Calculated properties

Q: What does r²SCAN+rVV10 give for monoclinic CaCeBr$_{6}$ in C2/m?
A: The N$_{V}$ (300 K) is 2.3e+20 cm⁻³ and the energy offset between the first and second valence bands is 0.06 eV.

Q: What does DFT (r2SCAN) give for orthorhombic Ca$_{6}$MgAg$_{2}$ in Immm?
A: The bulk elastic modulus is 26 GPa.

Q: What does r²SCAN+rVV10 give for cubic La$_{3}$Ag$_{3}$Bi$_{4}$ in I-43d?
A: The conduction-band effective mass is 0.35 m_e.

Q: What does r²SCAN+U give for monoclinic Mn$_{2}$Sn$_{3}$O$_{8}$ in C2/m?
A: The calculated band gap is 1.19 eV.